Calculated properties

crystal  space group  theory  mean Ti–neighbor distance (3 nearest neighbors) [Å]  mean Zr–neighbor distance (3 nearest neighbors) [Å]
Hf<sub>4</sub>Zr<sub>3</sub>TiO<sub>4</sub>  #8  r²SCAN  2.219  2.319